DFT results

## AgBiF4 (space group I41/amd)
MGGAC results
calculated E_g: 3.53 eV

## Cu1 La1 Sb1 (space group P-6m2, hexagonal), lattice fixed to that of LaPtSb
HSE results
calculated E_g: 0.00 eV

## Ga4 Ta3 V1 (space group Cm, monoclinic)
HSE results
calculated E_g: 0.00 eV

## D022-Mn3Ga (space group I4/mmm)
TASK results
calculated E_g: 0.00 eV
measured: band gap = 0 eV (tetragonal DO22, a metal, no gap)

## Cd1 Mg1 Se1 Te1 (space group R3m, rhombohedral), pressurized to 3 GPa
HSE results
calculated E_g: 1.92 eV

## C3 Ge1 Si4 (space group I-42m, tetragonal), -0.8% uniaxial strain parallel to [001]
HSE results
calculated E_g: 0.83 eV

## Ti3Cu2 (space group I4/mmm), at 4 GPa
HSE results
calculated E_g: 0.00 eV

## Nb2 Ni1 Ru1 (space group P4/mmm, tetragonal)
BEEF-vdW results
calculated E_g: 0.00 eV

## La1 O6 Pb1 Sb1 (space group P312, trigonal), pressurized to 15 GPa
GW (G0W0 from HSE06) results
calculated E_g: 4.80 eV

## ScZrSnC (space group P-6m2)
GGA-PBEsol results
calculated E_g: 0.00 eV

## VPt3 (space group Pm-3m), +2% uniaxial strain along [111], other dimensions held
HSE results
calculated E_g: 0.00 eV

## Au2 In1 Si3 (space group P-4m2, tetragonal)
HSE results
calculated E_g: 0.00 eV

## Ca2CuO2Br (space group R-3m)
M06 results
calculated E_g: 5.25 eV

## Hg1 S2 Sn1 (space group R-3m, rhombohedral)
SCAN0 results
calculated E_g: 1.70 eV

## C3 N1 Sc1 Sn3 (space group Pm, monoclinic)
B1WC results
calculated E_g: 2.43 eV

## Br1 I1 Pb1 (space group P2_1/m, monoclinic)
DSH results
calculated E_g: 3.84 eV